formula	symmetry	method	ΔH_f [eV per atom]	experimental value
trigonal Ni₂Cu	P3̄m1, No. 164	DFT (r2SCAN)	0.04	-
α-Ta₅Si₃	-	DFT-PBEsol	-0.63	formation enthalpy = -76 kcal/mol (298 K)
ZrO2	Pca21	r2SCAN+rVV10	-3.79	ZrO2 (baddeleyite, P21/c): formation enthalpy = -258.2 kcal/mol
tetragonal AgZn₂GaS₄	I4̄2m, No. 121	r2SCANh	-0.84	-
trigonal Sr₃CaMg₈(PO₄)₈	P3̄, No. 147	PBE0	-2.84	-
orthorhombic Sm₅In₂Te₂	Cmce, No. 64	r2SCAN+rVV10	-1.08	-
LaSnO	P4/nmm	r2SCAN+rVV10	-2.40	-
orthorhombic Cu₈CoV₇O₃₂	Fmm2, No. 42	r2SCAN+U+rVV10	-1.36	-
cubic Fe₂TiSi	Fm3̄m, No. 225	r2SCAN+rVV10	-0.55	-
Ba2SnTe3	Pnma	r2SCAN+rVV10	-1.39	-
tetragonal TbCuSb₂	P4/nmm, No. 129	DFT (r2SCAN)	-0.72	-
orthorhombic HfTa₃Si₂	Fmm2, No. 42	DFT (r2SCAN)	-0.64	-
tetragonal Mg₂ZrCu	I4/mmm, No. 139	DFT (r2SCAN)	-0.08	-
Ag2HgGeTe2Se2	C2	HSE06+D3	-0.16	-
Ga2Te3	Cc	r2SCAN+rVV10	-0.38	Ga2Te3 (α, F-43m): formation enthalpy = -239 kJ/mol, or -0.495 eV/atom
BaRhAs2	Cmcm	r2SCAN+rVV10	-0.94	-
Li5Mn9TiO20	P1	r2SCAN+U	-2.18	-
orthorhombic GdBiS₃	Pnma, No. 62	DFT (r2SCAN)	-1.35	-
monoclinic Cd₂Zn₂TeSe₃	C2, No. 5	HSE06+D3	-0.68	-
rhombohedral Mg₂TeSe	R3m, No. 160	HSE06+D3	-1.16	-
tetragonal LuAg₂	I4/mmm, No. 139	r2SCAN+rVV10	-0.32	-
rhombohedral BiGeTe₃	R3̄, No. 148	HSE06+D3	-0.17	-
B3 CaTe	-	r2SCAN+rVV10	-1.60	CaTe (NaCl type, Fm-3m): formation enthalpy = -65 kcal/mol, or -1.41 eV/atom (298 K)
monoclinic Ga₃SiCN₃	Pm, No. 6	r2SCAN+rVV10	-0.63	-